First-principles data

| Compound | Space group | Case | experimental value | Theory | Remark | Result |
|---|---|---|---|---|---|---|
| sudovikovite (platinum diselenide) | - | neutral interstitial Se, (0001)-oriented, in-plane biaxial strain of +2.4%, supercell size 27 atoms | - | GFN1-xTB (tight binding) | doubtful: it relaxed to a cell whose proportions differ from the given one's by over 8% | DOS within ~0.4 eV of E_F 0.404 states/eV per atom |
| manganese(II) telluride (MnTe) | P6_3/mmc | (11-20) facet, film 6.1 angstroms in thickness | - | LDA | - | net spin moment 1.30 μB per atom |
| trigonal LN | - | - | optical gap = 3.7 eV (single crystal) | HSE06@PBE | - | calculated E_g 5.45 eV |
| Mg4Se3Te | Cm | (010) facet, film 4.3 angstroms in thickness | - | LDA | - | ionization potential (IP) 6.42 eV |
| FeMn2O6 | Cmce | 2D form, 1-layer | - | PBE+D3(BJ) | not the ground state | average nearest-neighbor distance ⟨d_NN⟩ 1.905 Å; z_max − z_min of the atomic positions 1.931 Å; cell length a 4.942 Å |
| NiIrTi2Si2 | Pmn2_1 | (100) facet, film 5.6 angstroms in thickness | - | LDA | - | DOS within ~0.2 eV of E_F 1.085 states/eV per atom |
| Zn4CdTe5 | Cm | neutral Zn vacancy defect (site 3 of 4), supercell of 30 atoms | - | PBEsol | doubtful | net spin magnetic moment per cell 0.132 μB; maximum local spin moment 0.014 μB |
| ZrSn2GeSi2N8 | Pm | - | - | PBE | - | electron effective mass m* 0.30 m_0 |
| BiSnSbTe4 | P2_1/m | 2D form, 1-layer | - | HSE06@PBE | - | calculated minimum direct band gap 1.122 eV |
| Ca3SrSi8 | C222 | - | - | PBEsol | - | E_form -0.41 eV atom⁻¹ |
| Nb3Co8 | C2/m | - | - | r²SCAN | - | net spin moment 0.72 μB per atom |
| SiSn | Cm | neutral O in an interstitial position, supercell of 30 atoms | - | PBEsol | - | maximum host-atom displacement 0.402 Å |